Simulation summary

## reaction Mo(C6H6)2* → Mo(cyclo[CCHCHCHCHCH])(C6H6)* + H* on Si-terminated tetragonal MoSi2(112) precovered with 19.4 Mo per nm², cell cross-section 1.65 nm^2
harmonic transition-state theory on RPBE//rev-vdW-DF2 results
remark: the barrier may be far too high, as the path may not begin at the reactant's lowest pose; the surface itself rearranges; may be too fast, as any rise to the separated fragments isn't counted
log10 of the reactive sticking coefficient at 300 °C: 0.0

## amorphous In-Zn oxide (In:Zn = 1:1), O atom (bonded to 2 In and 2 Zn; 3.33 Å from the defect) at an O vacancy (charge +2; the missing O was bonded to 2 In and 2 Zn; nearest metals Zn at 2.4 Å, In at 2.5 Å, Zn at 2.7 Å, In at 2.8 Å and Zn at 2.9 Å)
r2SCAN meta-GGA results
remark: such values missed their lab check; a learned potential made the glass
¹⁷O QCC (C_Q): -2.52 MHz
asymmetry parameter η of the electric field gradient tensor: 0.60

## SiH₂I₂ adsorbed on bare wurtzite-phase ZnO(10-10), molecularly adsorbed at 0.75 per nm²
r2SCAN+rVV10 results
remark: at best metastable, as a reacted form is lower in r2SCAN+rVV10
shortest adsorbate–surface I–Zn distance: 2.87 Å
largest change in I-Si bond length on adsorption: 0.025 Å
largest change in Si-H bond length on adsorption: -0.002 Å

## m-WO₃(001)-supported Cu_2 cluster (bare support), no reaction with the surface
r2SCAN+rVV10 results
remark: this method missed its lab check; the two forms lie at unlike depths, so it's no preference of shape
E(heaped or upright) − E(flat-lying): 2.20 eV

## amorphous In-Ga-Zn oxide (In:Ga:Zn = 5:1:6), H atom (neighbours Zn at 1.58 Å (which has 3 O), In at 2.00 Å (4 O); nearest O at 2.45 and 2.76 Å) at an O vacancy holding one H (charge 0; as H on metal; the missing O was bonded to 2 In and 2 Zn; nearest metals In at 1.7 Å, In at 2.1 Å, Zn at 2.5 Å, Zn at 2.7 Å and Zn at 2.9 Å)
r2SCAN meta-GGA results
remark: a learned potential made the glass; it may ionize in a larger cell; this form is never the stable one in HSE06
s-orbital spin population in the atom's PAW sphere: 0.018 electrons

## PH on the Al/Ru-terminated (110) surface of RuAl
rev-vdW-DF2 results
net Bader charge of the adsorbate: -0.41 e
work function change upon adsorption at one adsorbate per 1.01 nm²: 0.06 eV
highest-frequency harmonic mode of the adsorbate: 2025 cm⁻¹

## reactant complex of the gas-phase reaction Mo(MeCp)(CO)(NO) + C6H5OH → MoH(OC6H5)(MeCp)(CO)(NO), singlet; second reactant: a molecular model of a phenolic hydroxyl; surface modeled: an oxidised carbon mask, or a resist
ωB97X-D3(BJ) results
ΔS with respect to the free reactants at 298 K and 1 bar: -192.3 J/(mol K)
Mo–C bond length for the shorter additional bond between the two reactants: 2.32 Å
MBO(Mo–C) for the shorter additional inter-reactant bond: 0.56
molybdenum–carbon interatomic distance (longer additional reactant–reactant bond): 2.38 Å
Mo–C Mayer bond order (longer extra bond linking the reactants): 0.52
Hirshfeld fragment charge (first reactant): 0.04 e

## wurtzite AlN with Li on 4.17% of the cation sites and P on 4.17% of the cation sites, stress-free, one quasi-random Al44Li2P2N48 cell, uniform polarization reversal through the layered hexagonal structure
r2SCAN meta-GGA results
remark: not checked against measurements
ΔEsw (switching barrier): 234.1 meV per formula unit
energy offset of the reversed-polarization state from the starting state, without dopant migration: 3.9 meV per formula unit
c-axis spontaneous polarization, half the polarization change on switching: 135.7 μC cm⁻²

## monoclinic hafnium dioxide, complex formed by a sulfur dopant on an oxygen site and an aluminum dopant on a hafnium site, defect charge 0, S = 1/2, O position (3 × Hf, d_avg = 2.08 Å), ~C1 point symmetry
DD-PBE0 on HSE06 geometries results
remark: this charge is never the stable one
integrated spin density summed over all Al sites: 0.00 electrons
integrated spin density summed over all Hf sites: 0.05 electrons
integrated spin density summed over all O sites: 0.48 electrons
integrated spin density summed over all S sites: 0.47 electrons

## In₂O₃ in the amorphous phase, O atom (bonded to 4 In; 2.52 Å from the defect) at an O vacancy holding one H (charge -1; as H on metal; the missing O was bonded to 4 In; nearest metals In at 1.9 Å, In at 2.2 Å, In at 2.4 Å, In at 2.4 Å and In at 3.4 Å)
HSE06 on r2SCAN geometries results
remark: such values missed their lab check; a learned potential made the glass; it may ionize in a larger cell; metals trap two of the electrons, and in HSE06 such forms are almost never as stable as charge +1; includes a lasting rearrangement of the glass
¹⁷O QCC (C_Q): 2.63 MHz

## cleavage of the Ta–O bond by aqueous OH⁻ in the TaO(OH)₂-OTaO(OH)₂ cluster model of Ta₂O₅, 3 additional explicit water molecules, 1 M etchant, hydrolysis
ωB97M-V/C-PCM//B3LYP-D4 results
remark: this method missed its lab check; the change with temperature is unreliable; the metal has fewer neighbors than in many solids, so may react far more easily than its film; the metal may hold too few waters; ωB97M-V's barriers on metals are below measured ones; forms with a further bridge, which can be much lower, were left out
log10 of the Eyring rate constant per bond (s⁻¹) at 80 °C and 1 M etchant: 4.4

## Q³ α-cristobalite SiO₂(101) surface (4.9 SiOH nm⁻²), band of the skeletal bend at CH bonded to two C and Ir (mixed with the skeletal bend at Ir bonded to four C and two O; the higher in wavenumber of 2 such; one mode per cell) at the reacting site after the step O-H* + Ir(EtCp)(cod) → O-Ir(cod)* + EtCpH (cod = 1,5-cyclooctadiene), supercell cross-section 1.6 nm²
DFT (PBEsol) results
remark: such values missed their lab check in r2SCAN+rVV10; another conformer than in r2SCAN+rVV10; the product may have lower forms
harmonic normal-mode frequency: 690 cm⁻¹

## GaAs (gallium(III) arsenide), complex formed by an arsenic-site vacancy and a silicon dopant on an arsenic site, charge +1, spin 1/2, about Cs symmetry, nucleus: Ga with 4 As at 2.45 to 2.48 Å, 4.03 Å from the atom with the most spin
HSE06 hybrid DFT results
remark: this charge is never the stable one; the isotropic part lacks core polarization
gallium-69 contact hyperfine constant: 62.5 MHz
axial hyperfine coupling constant b of ⁶⁹Ga (with A∥ = a + 2b): 4.36 MHz

## O-deficient site (V_O) with 2 F added, close to the a-HfO₂/a-InGaZnO₄ interface, 0.0 Å deep in a-HfO₂, measured from interface 1
r2SCAN meta-GGA results
remark: one site in one model; a metastable level in HSE06; includes a wider rearrangement of the stack; involves a charge at which the stack's own anions bond to each other; the same calculation in HSE06 missed its lab check
thermodynamic transition level ε(+2/+1) relative to the valence band maximum of amorphous InGaZnO₄: 0.97 eV

## zincblende zinc(II) sulfide (space group No. 216), sulfur-site vacancy, spin-polarized, total moment 1 μB at charge state +1 and 0 μB at charge state 0
r2SCAN meta-GGA results
remark: one charge is never the lowest (negative U); such energies were too low in their lab check
Eem^vert (e⁻ capture, initial q = +1): 0.65 eV
vertical optical ionization energy, hole to the valence band, initial charge state +1: 2.06 eV

## HfSiO₄ glass, reaction Si-O + CH3OH → Si-OCH3 + H-O of one molecule with one Si-O bond, for cleavage of an individual 1.62 Å Si–O bond chosen for a low-lying transition state, target Si bearing 4 O, departing O shared by 1 Si and 2 Hf at 93° and 171° to that bond
rev-vdW-DF2 on r2SCAN+rVV10 geometries results
remark: the same calculation in r2SCAN+rVV10 missed its lab check on reaction energies; a learned potential made the glass; other bonds change too; the search is unsure in glasses with a metal; the attacked bond doesn't fully break
reaction energy ΔE referenced to the isolated molecule and the bare glass, negative if favorable: 0.05 eV

## GaN(10-10) fully covered with Ga–NH₂ and N–H groups (one adsorbate per top-layer Ga or N), band of the N-H stretch of hydrogen-bonded NH2 bonded to Ga (one mode per cell) at the reacting site after the step N-H* + HfCl4 → N-HfCl3* + HCl, supercell cross-section 1.0 nm²
r2SCAN+rVV10 results
remark: the product may have lower forms; rough for a hydrogen-bonded group
anharmonic frequency (Morse estimate): 3093 cm⁻¹

## solid C9H20BN (SMILES [BH3-][N+]12CCCCC1CCCC2), crystal of discrete molecules packed in Pnma, primitive cell of 4 f.u.
r2SCAN+rVV10//rev-vdW-DF2 results
remark: the same calculation in rev-vdW-DF2 missed its lab check on differences between like compounds
electronic energy change on sublimation (no vibrational terms): 99.5 kJ mol⁻¹
ΔH_sub(298 K): 94.4 kJ mol⁻¹

## monoclinic gallia, molybdenum dopant on a gallium site, charge +1, spin 1, on the Ga site with 6 O at a mean 2.00 Å, about C1 symmetry, nucleus: Ga with 6 O at 1.92 to 2.08 Å, 3.09 Å from the atom with the most spin
r2SCAN on HSE06 geometries results
CQ(⁶⁹Ga): 12.2 MHz
net spin within the atom's Voronoi cell: 0.012 electrons

## bare Rh(111), C atom (bonded to H and 2 C, and to Rh of the surface; one of 3 alike) of intact adsorbed Ru(EtCp)2, coverage 1.01 per nm²
r2SCAN+rVV10 results
remark: partly dissociated, with a bond stretched by over 18%
carbon–hydrogen bond length: 1.08 Å
shortest C–C bond: 1.43 Å
longest C–C bond length: 1.49 Å
adsorbate–substrate bond distance d(C–Rh): 2.13 Å
height along the surface normal, measured from the adsorbate-free slab's topmost heavy atom: 2.1 Å

## AlN (aluminum nitride), complex formed by interstitial nitrogen and a zirconium dopant on an aluminum site, lowest-energy configuration for each charge state
HSE06 hybrid DFT results
remark: it may have changed its form; not checked against measurements
ε(+1/0) − E_VBM at ΔV/V = -1.5% (hydrostatic): 1.852 eV
(+1/0) charge transition level above the VBM at -2% biaxial strain in the (001) plane: 2.121 eV

## c-boron nitride, complex formed by a silicon dopant on a boron site and a beryllium dopant on a boron site, charge 0, atom: Si with 4 N at 1.65 to 1.69 Å, part of the defect
r2SCAN ΔSCF results
remark: such values missed their lab check; the frozen core may make Si's shifts 10 to 20% too large
Si 2p binding energy minus that of silicon substituting for boron in charge state +1: -0.81 eV
initial-state Si 2p binding-energy shift with respect to the Si_B defect with charge +1: -0.81 eV
final-state contribution to the Si 2p core-level shift relative to Si on the B site in charge state +1: 0.00 eV

## amorphous indium-zinc oxide (2:1 In:Zn), O atom (bonded to 2 In and 2 Zn; to 2 In and 1 Zn without the defect; 2.47 Å from the defect) at interstitial H (charge -1; as H on metal; nearest metals In at 1.9 Å, In at 2.0 Å, Zn at 2.5 Å, Zn at 2.8 Å and In at 3.0 Å)
LAK on r2SCAN geometries results
remark: such values missed their lab check; a learned potential made the glass; usually not the lowest form at this charge
¹⁷O QCC (C_Q): 2.05 MHz

## bilayer of MoSiGeN4 (N-Ge-N-Mo-N-Si-N from the bottom) on MoSiGeN4 (N-Si-N-Mo-N-Ge-N from the bottom) sliding from AbBcBbA BaAcAaB to AbBcBbA CbBaBbC stacking, stacking order: bottom → top, anions: uppercase
rev-vdW-DF2 results
remark: not checked against measurements
lattice constant a (taken from the isolated layer and kept fixed): 2.955 Å
peak interlayer shear stress (out of AbBcBbA BaAcAaB stacking): 904 MPa

## InAlP2 (P-4m2) with Mg on 3.12% of the In sites (3.4×10²⁰ cm⁻³), ordered alloy, periodic array of neutral dopants, at the undoped r2SCAN lattice, no spin-orbit coupling
TASK on r2SCAN geometries results
remark: not checked against measurements
doping-induced valence band edge shift (aligned at the host cores): 0.028 eV
band-unfolding weight of the VBM state: 97 %
Mg-projected weight of the valence-band edge: 0.2 %
CBM shift upon doping, with host-core alignment: 0.030 eV
band-unfolding weight of the CBM state: 99 %
percentage contribution of magnesium to the conduction band minimum (CBM): 0.1 %

## ordered Hf₀.₅Zr₀.₅O₂ (space group No. 7), complex formed by an oxygen-site vacancy and a tantalum dopant on a hafnium site, ordered alloy, lowest-energy configuration for each charge state
r2SCAN meta-GGA results
remark: not checked against measurements
relaxation volume for q = +3, EF at the VBM: -0.1 Å^3
charge-state +3 relaxation volume, Fermi level pinned to the conduction band edge: 6.1 Å^3
rate of change of the formation energy with equibiaxial tensile strain in (001), charge +3, Fermi level at the top of the valence band: -85 meV/%
rate of change of formation energy with axial tensile strain, stress applied along [100] only, charge +3, electron chemical potential at the valence band maximum: -74 meV/%

## single V atom adsorbed on Ru(0001)
RPBE results
remark: the same calculation in r2SCAN+rVV10 missed its lab check on barriers
Ea for hopping along the fast-diffusion direction: 0.443 eV

## amorphous multicomponent oxide with In, Ga and Zn cations in a mole ratio of 10:1:1, In atom (bonded to 6 O; 3.05 Å from the defect) at interstitial H (charge -1; as a hydroxyl; nearest metals In at 2.7 Å, In at 2.8 Å, In at 2.8 Å, In at 3.0 Å and In at 3.0 Å)
HSE06 on r2SCAN geometries results
remark: such values missed their lab check, which had only other elements; a learned potential made the glass; metals trap two of the electrons, and in HSE06 such forms are almost never as stable as charge +1; includes a lasting rearrangement of the glass
quadrupole coupling constant C_Q of ¹¹⁵In: -315 MHz

## Cs (single atom) / free-standing pristine 1L GaSe
RPBE on r2SCAN+rVV10 geometries results
remark: the same calculation in r2SCAN+rVV10 missed its lab check
−ΔE_ads at the most stable site, relative to the free atom: 0.92 eV

## O interstitial near the amorphous ZrO₂/amorphous Al₂O₃ interface, on the amorphous ZrO₂ side of interface 1 at 4.3 Å, 1 O + 2 Zr neighbours in the +2 state and 3 Zr in the -2 state
HSE06 hybrid DFT results
remark: one site in one model; shallow levels aren't counted; includes a wider rearrangement of the stack; the defect moves or rebonds away from this site; its depth differs with its charge
equilibrium trap charge state with EF at Ev of a-ZrO₂: 2 e
q at EF = E_CBM of amorphous ZrO₂: -2 e

## amorphous indium-zinc oxide (1:5 In:Zn), In atom (with a share of the trapped electrons; neighbours O at 2.06, 2.15 and 2.33 Å; nearest metal Zn at 2.61 Å; 5.18 Å from the defect) at interstitial H (charge -1; as a hydroxyl; nearest metals Zn at 2.3 Å, Zn at 2.3 Å, Zn at 2.5 Å, Zn at 2.5 Å and In at 2.6 Å)
LAK ΔSCF on r2SCAN geometries results
remark: not checked against measurements; a learned potential made the glass; it may ionize in a larger cell; metals trap two of the electrons, and in HSE06 such forms are almost never as stable as charge +1; without the cell's charged background, about 0.2 eV higher per unit of positive charge
ΔEB(In 3d) with respect to the pristine-film In average: -0.63 eV

## pristine Ir(111), band of the wag of NH2 bonded to two Ir (the lower in wavenumber of 2 such; one mode per cell) at the reacting site after the step N2H4 → NH2* + NH2* (N2H4 dissociates at its N-N bond), supercell cross-section 1.0 nm²
r2SCAN+rVV10 results
remark: not checked against measurements; the product may have lower forms
out-of-plane IR intensity per cell: 0.0 km/mol